Computed values

formula  symmetry  theory  states at the Fermi level [per eV per atom]
monoclinic ZrCe2Cs3S6  C2/m, #12  r2SCAN+rVV10  0.48
trigonal NiCoAs2  P-3m1, #164  r2SCAN  0.57
orthorhombic Mo6V5Nb  Immm, #71  r2SCAN  0.62
TiFeRhGa  F-43m  r2SCAN  0.049
tetragonal Ga2MnTi5  I4/mmm, #139  r2SCAN  0.49
Sr2PtRuO6  C2/m  r2SCAN  0.083
orthorhombic Ir2ZrHf  Cmcm, #63  r2SCAN  0.31
orthorhombic GaRuNi14  Amm2, #38  r2SCAN  1.14